First-principles data

An O atom (neighbours Ga at 1.85 Å (which has 4 O), In at 2.08 Å (5 O), In at 2.19 Å (4 O); 3.0 Å from the defect) at an O vacancy holding one H (charge 0; as H on metal; the missing O was bonded to 2 In and 1 Ga; nearest metals In at 1.9 Å, Ga at 2.0 Å, In at 2.2 Å, Zn at 3.9 Å and Zn at 3.9 Å) in reduced-density amorphous InGaZnO4 (ρ = 5.53 g cm⁻³) was studied in LAK on r²SCAN geometries (remark: not checked against measurements; a learned potential made the glass; this form is never the stable one in HSE06), where its isotropic ¹⁷O hyperfine constant a_iso equals -66.9 MHz, its ¹⁷O hyperfine coupling Axx (smallest-magnitude principal value) equals -57.5 MHz, its intermediate-magnitude principal value of the ¹⁷O hyperfine tensor equals -57.9 MHz and its largest-magnitude ¹⁷O A-tensor principal component equals -85.3 MHz.